First-principles data

PBE run on monoclinic ZnCdSn2O6 (Cm), -1.5% [001] uniaxial strain finished: calculated lowest direct band-gap energy E_dir = 1.021 eV
r²SCAN run on monoclinic Ga3AlB2N6 (Cm) finished: calculated lowest direct band-gap energy E_dir = 1.961 eV